Simulation summary

When CoSc2ZrO6 (space group Ibca) is calculated with r2SCAN+U, the cell volume per atom is 12 Å³/atom.
When Mn5PtAs2 (space group Pmm2) is calculated with r2SCAN+rVV10 (remark: the magnetic order is undecided), the maximum local magnetic moment is 3.96 μ_B, the net magnetization is 0.31 T, the abs((N_↑ − N_↓)/(N_↑ + N_↓)) at EF is 32 % and the ferromagnetic stabilization energy relative to the lowest competing magnetic order is -151 meV per magnetic atom.
When ordered Cs0.875Li0.125Ge (space group Pa-3) is calculated with DFT (r2SCAN), the ρ is 4.03 g cm⁻³, the energy above the lowest-energy combination of other phases is -10 meV/atom and the energy of cohesion is 2.68 eV/atom.
We ran DFT (r2SCAN) on CaRu2Se5 (space group P2_1) and found that its calculated min. direct gap is 1.14 eV.
We ran AFQMC on cohesion (with the RPA's size correction) on Be2AlO2N (space group Cmc2_1) and found that its auxiliary-field QMC cohesive energy E_coh is 5.98 eV/atom and its relative correlation contribution to the cohesive energy is 28 %.
When BiAlSe2F4 (space group P3) is calculated with r2SCAN+rVV10, the E_form is -2.4 eV/atom.
We ran r2SCAN+rVV10 on Zr2PON (space group P4/nmm) and found that its cell volume per atom is 15 Å³/atom.
When Al3C2N (space group R-3m) is calculated with DFT (r2SCAN), the E_form is -0.5 eV/atom.
When ScWCu2C (space group P-1) is calculated with DFT (r2SCAN), the ρ is 9.26 g cm⁻³, the energy above the lowest-energy combination of other phases is 47 meV/atom, the energy of cohesion is 5.74 eV/atom and the DOS at EF is 0.40 per eV per atom.
We ran r2SCAN+rVV10 on InTe2 (space group P6_3/mmc) and found that its ρ is 6.77 g cm⁻³, its energy above the lowest-energy combination of other phases is 200 meV/atom, its energy of cohesion is 2.71 eV/atom and its DOS at EF is 0.57 per eV per atom.
We ran DFT (r2SCAN) on Cr2BC (space group Cmcm) and found that its shear modulus is 193 GPa and its E-modulus is 468 GPa.
We ran DFT (r2SCAN) on lanthanum vanadate (space group Cmcm) and found that its E_form is -3.3 eV/atom.
When Ti3MoFe4 (space group Im-3m) is calculated with DFT (r2SCAN), the cell volume per atom is 14 Å³/atom.
When InAlO (space group Pm) is calculated with DFT (r2SCAN), the ρ is 5.49 g cm⁻³, the energy above the lowest-energy combination of other phases is 79 meV/atom, the energy of cohesion is 4.70 eV/atom and the DOS at EF is 0.19 per eV per atom.
We ran PBEsol+DMFT at 600 K with a fixed double counting on TiMo6S8 (space group R-3) (double counting: fixed, bands: pbesol, kelvin: 600) and found that its share of the density of states projected onto magnetic ions at the poorer gap edge in dynamical mean-field theory (0 if there is no gap or a wide band sets it) is 0.00 %.
We ran G0W0 with the Bethe-Salpeter equation (from r2SCAN) on magnesium hexafluorosilicate (space group Pn-3) and found that its calculated optical bandgap at the G0W0/BSE level is 11.83 eV, its lowest direct exciton energy (G0W0+BSE) is 11.83 eV and its calculated exciton binding energy Eb accounted for in the optical band gap is 1.80 eV.
We ran r2SCAN+U on Mg2CoO4 (space group Fd-3m) and found that its ρ is 3.96 g cm⁻³ and its energy above the lowest-energy combination of other phases is 138 meV/atom.
We ran DFT (r2SCAN) on MnCoGa4 (space group P4/mmm) and found that its E_form is -0.2 eV/atom.
When Cu2MoO6 (space group Pbcn) is calculated with r2SCAN+rVV10, the cell volume per atom is 10 Å³/atom.
We ran DFT (r2SCAN) on CaAgCuCl4 (space group Cm) and found that its cell volume per atom is 24 Å³/atom.
When TiFeBe4 (space group P-6m2) is calculated with DFT (r2SCAN), the cell volume per atom is 10 Å³/atom.
We ran DFT (r2SCAN) on MgRu2O5 (space group Pmn2_1) and found that its ρ is 6.20 g cm⁻³, its energy above the lowest-energy combination of other phases is 36 meV/atom, its energy of cohesion is 5.17 eV/atom and its DOS at EF is 0.29 per eV per atom.
When Sr10Ni5O19 (space group Immm) is calculated with DFT (r2SCAN), the E_form is -2.2 eV/atom.
When Zr3CO4 (space group C2/m) is calculated with r2SCAN+rVV10, the E_form is -3.0 eV/atom.